DFT results

Mg6SiO8 in Fm-3m
functional: r2SCAN
nearest neighbours (Si–O): 1.82 Å
nearest neighbours (Mg–O): 2.08 Å

KSmPdO3 in C2/m
functional: r2SCAN
nearest neighbours (Pd–O): 1.98 Å
nearest neighbours (Sm–O): 2.30 Å
nearest neighbours (K–O): 2.64 Å

CuTaF6 in R-3
functional: r2SCAN
nearest neighbours (Ta–F): 1.92 Å
nearest neighbours (Cu–F): 2.17 Å

Sc4ZrN4 in I4/m
functional: r2SCAN
nearest neighbours (Sc–N): 2.16 Å
nearest neighbours (Zr–N): 2.25 Å

UGeTe in I4/mmm
functional: r2SCAN
nearest neighbours (Ge–Ge): 2.91 Å
nearest neighbours (U–Ge): 3.02 Å
nearest neighbours (U–Te): 3.14 Å

FrY3F10 in Fm-3m
functional: r2SCAN
nearest neighbours (Y–F): 2.23 Å
nearest neighbours (Fr–F): 2.89 Å

holmium dititanate pyrochlore
functional: r2SCAN
nearest neighbours (Ti–O): 1.95 Å
nearest neighbours (Ho–O): 2.18 Å

Ag5F7 in P-1
functional: r2SCAN
nearest neighbours (Ag–F): 2.12 Å

K2BeO2 in P21/c
functional: r2SCAN
nearest neighbours (Be–O): 1.49 Å
nearest neighbours (K–O): 2.65 Å

ThB2C in R-3m
functional: r2SCAN
nearest neighbours (B–C): 1.50 Å
nearest neighbours (Th–C): 2.58 Å

ThRh2B2C in I4/mmm
functional: r2SCAN
nearest neighbours (B–C): 1.52 Å
nearest neighbours (Rh–B): 2.19 Å
nearest neighbours (Th–C): 2.73 Å

ZnRuO4 in P2/c
functional: r2SCAN
nearest neighbours (Ru–O): 1.79 Å
nearest neighbours (Zn–O): 2.01 Å